DFT results

barium strontium titanium oxide (BaSrTi2O6) (Amm2) by DFT-PBE (remark: doubtful) => m_h* (harmonic average over directions) 1.345 m0
TiSiC2 (Pm) by DFT-r2SCAN (remark: doubtful) => m_h* (harmonic average over directions) 2.512 m0
potassium tin chloride (KSn2Cl5) (I4/mcm) by DFT-PBEsol => m_h* (harmonic average over directions) 1.386 m0
gallium aluminum phosphide (Ga3AlP4) (Cm) by MS2 => m_h* (harmonic average over directions) 0.316 m0
yttrium aluminum nitride (YAlN2) (P3m1) by PW91 => m_h* (harmonic average over directions) 1.921 m0
silver copper chloride (AgCuCl2) (R3m) by GFN1-xTB (tight binding) (remark: doubtful) => m_h* (harmonic average over directions) 3.464 m0
SnGe3Si2N8 (Pm), (001) biaxial strain, ε = +3% by DFT-PBEsol => m_h* (harmonic average over directions) 1.352 m0, elastic strain energy 20.61 meV atom⁻¹, average in-plane stress (tensile positive) 8.864 GPa
ScF3 (Pm-3m) by DFT-PBEsol (remark: doubtful) => m_h* (harmonic average over directions) 3.697 m0